Simulation summary

[r2SCAN+rVV10] tetragonal AgCuHgSnTe₄(001) (space group I-4), terminated by a half layer of Te, with AgCu beneath: work function = 5.11 eV
[r²SCAN] NdPt2B (space group P6222), (0001) surface, ending in B over NdPt2: work function = 4.21 eV
[r²SCAN] hexagonal ScAl₃(10-11) (space group P6₃/mmc), terminated by a half layer of Sc, with a half layer of Al and 2 Al beneath: work function = 4.08 eV
[r²SCAN] BaGa2H2 (space group P-3m1), (0001) surface, ending in half a plane of Ba over H: work function = 1.06 eV
[r²SCAN] hexagonal BaTl₂(10-10) (space group P6₃/mmc), terminated by a half layer of Ba, with Tl beneath: work function = 2.53 eV
[r²SCAN] orthorhombic SrRh₂O₄(011) (space group Pmmn), terminated by a half layer of Rh, with 2 O and Sr beneath: work function = 4.37 eV
[r²SCAN] orthorhombic Zr₃NiIr₂GaAl₂(010) (space group Amm2), Al-terminated, with ZrNiGa beneath: work function = 4.11 eV
[r²SCAN] Sc3MgRu2 (space group P4/mmm), (101) surface, ending in Ru over Sc: work function = 3.40 eV
[r²SCAN] orthorhombic BaAg₂GaSn(001) (space group Imm2), Ag-terminated, with Sn beneath: work function = 3.98 eV
[r²SCAN] La2In (space group P-6m2), (0001) surface, ending in half a plane of La over LaIn: work function = 2.75 eV
[r²SCAN] DyAl3 (space group R-3m), (10-11) surface, ending in Dy over Al: work function = 3.68 eV
[r²SCAN] cubic Ru₂NbIn(111) (space group Fm-3m), terminated by a half layer of Ru, with In beneath: work function = 4.48 eV
[r²SCAN] hexagonal CeCuAl(0001) (space group P-62m), Cu₂Al₃-terminated, with Ce₃Cu beneath: work function = 4.34 eV
[r²SCAN] FeAl3Si2 (space group Pbcn), (001) surface, ending in half a plane of Al over Al and Si: work function = 4.23 eV
[r²SCAN] β-PaH₃(210) (space group Pm-3n), terminated by 2 H, with PaH₂ beneath: work function = 2.81 eV
[r²SCAN] BaNi2P4 (space group I4/mmm), (101) surface, ending in NiP over 2 P: work function = 5.02 eV
[r²SCAN] orthorhombic CaNi₂Al₈(100) (space group Pbam), Al-terminated, with CaNiAl₃ beneath: work function = 3.86 eV
[r²SCAN] tetragonal Pt₄Zn₃Al(101) (space group I4/mmm), Pt-terminated, with Al beneath: work function = 4.98 eV
[r²SCAN] zinc blende Sn₀.₅Ge₀.₅(100), Ge-terminated, with Sn beneath: work function = 4.58 eV
[r²SCAN] rhombohedral ZrTi₂C₂(10-11) (space group R-3m), terminated by a half layer of Zr, with Ti beneath: work function = 2.88 eV
[r²SCAN] orthorhombic Sr₃Al₂Sn₂(011) (space group Immm), terminated by a half layer of Sr, with Sr and Sn beneath: work function = 2.54 eV
[r2SCAN+rVV10] tetragonal LaPdSb₂(001) (space group P4/nmm), La-terminated, with Sb beneath: work function = 2.61 eV
[r²SCAN] orthorhombic Y₃Mg₂Ir₂PdZn(001) (space group Amm2), terminated by a half layer of Zn, with 2 Mg beneath: work function = 3.66 eV
[r²SCAN] tetragonal CuMn₂O₄(001) (space group I4₁/amd), terminated by 2 O, with 2 Mn beneath: work function = 4.94 eV
[r²SCAN] primitive tetragonal YRh₄B₄(001), terminated by a half layer of Y, with Rh₂B₂ beneath: work function = 3.53 eV
[r²SCAN] tetragonal Sr₅Pd₂In(110) (space group I4/mcm), terminated by a half layer of Sr₄Pd₂, with Pd beneath: work function = 2.34 eV
[r²SCAN] Nb3As (space group P42/n), (100) surface, ending in Nb over Nb and NbAs: work function = 3.63 eV
[r²SCAN] hexagonal SrAg₅(10-10) (space group P6/mmm), SrAg-terminated, with Ag beneath: work function = 3.01 eV
[r²SCAN] orthorhombic Ba₂Fe₂N₃(010) (space group Cmce), terminated by a half layer of N, with Ba beneath: work function = 2.65 eV
[r²SCAN] cubic CdPd₃O₄(110) (space group Pm-3n), Pd-terminated, with CdO₂ beneath: work function = 4.26 eV
[r²SCAN] orthorhombic Y₃Ir₂Ge₃(010) (space group Cmcm), terminated by 2 Y, with 2 Ge beneath: work function = 2.99 eV
[r2SCAN+rVV10] monoclinic SrRhPdBi₂(001) (space group P2₁/m), terminated by a half layer of Sr, with Bi beneath: work function = 2.26 eV